First-principles data

When Mg$_{5}$S$_{4}$Te in I$\bar{4}$m2, #119 (+2% biaxial strain in the (001) plane, other dimensions held) is calculated with r²SCAN+D3(BJ)-ATM, the E(ε) − E(0) is 7.115 meV/atom and the mean in-plane stress σ$_{∥}$ (positive = tensile) is 2.255 GPa. When Al$_{3}$Co$_{4}$Fe in P4/mmm, #123 is calculated with MACE-MPA-0 (machine-learned potential), the C44 is 139.2 GPa, the polycrystalline Poisson's ratio ν (Hill average) is 0.249, the longitudinal sound velocity v$_{l}$ (polycrystalline) is 7.155 km s⁻¹, the shear sound speed (polycrystalline) is 4.138 km s⁻¹ and the Debye temperature Θ$_{D}$ from the average sound velocity is 603.3 K. We ran PET-OMat-S+D3(BJ) (machine-learned potential) on Cl$_{2}$SSr$_{2}$ in P$\bar{3}$m1, #164 and found that its bulk modulus is 25 GPa. We ran HSE on δ-Al$_{3}$Pd$_{2}$ (-1% biaxial strain in the (11-20) plane) and found that its calculated band gap is 0.00 eV. When GeMgS$_{2}$ in P6$_{3}$mc, #186 is calculated with r²SCAN+rVV10, the unit-cell parameter a is 3.834 Å, the lattice constant c is 14.21 Å, the density is 2.958 g/cm3 and the average nearest-neighbor distance ⟨d$_{NN}$⟩ is 2.461 Å. We ran PET-OMat-S (machine-learned potential) on Cu$_{3}$Mo$_{3}$Rh$_{2}$ in P$\bar{4}$m2, #115 (remark: without LO-TO splitting) and found that its highest optical phonon frequency at Γ is 219 cm^-1. We ran HSE on AlH$_{5}$Rb$_{2}$ in P4/mmm, #123 and found that its C13 is 10.64 GPa, its C33 is 54.30 GPa, its C44 is 16.74 GPa, its polycrystalline Poisson's ratio ν (Hill average) is 0.200, its longitudinal sound velocity v$_{l}$ (polycrystalline) is 4.045 km s⁻¹ and its shear sound speed (polycrystalline) is 2.477 km s⁻¹. We ran GGA-PBEsol on Al$_{2}$InN$_{6}$Y$_{3}$ in C2/m, #12 (on the lattice of Y3Sc2InN6) and found that its lowest ω$_{opt}$(Γ) (< 0 if imaginary) is -306.1 cm^-1, its ⟨ε$_{∞}$⟩ is 8.871 and its polarization-averaged long-wavelength refractive index is 2.978.